[r2SCAN] InGaZnO4 in the amorphous state, O atom (bonded to 1 In, 1 Ga and 1 Zn; 3.07 Å from the defect) at an O vacancy (charge +2; the missing O was bonded to 3 In and 1 Zn; nearest metals In at 2.2 Å, In at 2.4 Å, Zn at 2.5 Å, In at 2.5 Å and Zn at 3.1 Å) (remark: not checked against measurements; a learned potential made the glass; without the cell's charged background, about 0.2 eV higher per unit of positive charge; with the core hole its sign may differ): O 1s binding energy shift in the initial-state approximation, relative to the O mean in the pristine film = -0.08 eV, initial-state O 1s core-level shift (CLS) from the same atom's binding energy in the pristine structure = 0.30 eV